First-principles data

When Nb2RuAl3 (R-3m) is calculated with hybrid DFT (HSE06) (remark: without LO-TO splitting), the highest optical phonon frequency at Γ is 522 cm^-1.

We ran DFT (r2SCAN) on SnGe2 (C2/m) and found that its cell volume per atom is 26.7 Å³/atom.

When TiV2Cu (F-43m) is calculated with SevenNet-0 (machine-learned potential), the cell volume per atom is 13.8 Å³/atom.

We ran PET-OMAD-S (machine-learned potential) on Ti4TaV3C4 (R3m) (remark: doubtful: the cell is unstable against strain in DFT) and found that its GH is 33.89 GPa, its VRH Young's modulus is 95.32 GPa, its c11 is 259.0 GPa, its c12 is 141.0 GPa, its c13 is 104.1 GPa and its c33 is 308.9 GPa.

When RbCuSe (P63/mmc) is calculated with PET-OMat-S (machine-learned potential), the ΔHf is -0.65 eV per atom.

When Ti4Si3GeSe4 (I-42m) (on the lattice of Ti4Si3GeTe4) is calculated with DFT (PBEsol), the mean nearest-neighbour (NN) spacing is 2.652 Å and the avg. NN distance at the Se site (4 neighbors) is 2.729 Å.

We ran DFT (PBEsol) on MgAg2SnS4 (P-42m) and found that its compression modulus is 61 GPa.

We ran HISS on Al6PSb5 (Pmm2) and found that its theoretical Eg (direct) is 1.559 eV.

We ran HSE12s+SOC on AlZn (Cm) (on the lattice of AlCu) and found that its electronic density of states near the Fermi level (within about 0.2 eV) is 0.305 states/eV per atom.

We ran DFT (PBEsol) on YCuSeTe (R-3m) and found that its lowest zone-centre optic mode frequency (negative when imaginary) is 14.80 cm^-1.

We ran hybrid DFT (HSE06) on Fe2Se3 (R-3c) (remark: doubtful) and found that its theoretical electronic band gap is 0.42 eV.

We ran DFT (LDA) on CsBeAs (P4/nmm) and found that its theoretical electronic band gap is 0.52 eV.